Calculated properties

Calculations on the reaction O-[C4H12NSi]* + HfCp2Me2 → O-Hf(C5H5)2Me* + [C4H12NSi]Me (HfCp2Me2 = bis(cyclopentadienyl)dimethylhafnium) at a full inhibitor layer of bis(dimethylamino)dimethylsilane (bound by SiMe2(NMe2)2 + H* → SiC4H12N* + C2H7N; 2.1 per nm²), less one molecule per cell, on amorphous SiO₂ surface bearing 4.1 OH groups per nm² (1.45 nm² supercell, gas pressure 10 Pa) with transition-state theory on optB88-vdW//r2SCAN+rVV10 (remark: not checked against measurements; a higher saddle may lie on the way; from a constrained structure, not a true saddle; one patch of a glass that a learned potential made; the reference layer relaxed to a lower form; the slab has a lower form; with estimated vibrations) yield a log10 of the net rate per site in s⁻¹, ignoring competing reactions (150 °C) of -26.0, a log10 of the net rate per site in s⁻¹, ignoring competing reactions (250 °C) of -21.3 and a log10 of the net rate per site in s⁻¹, ignoring competing reactions (350 °C) of -18.1.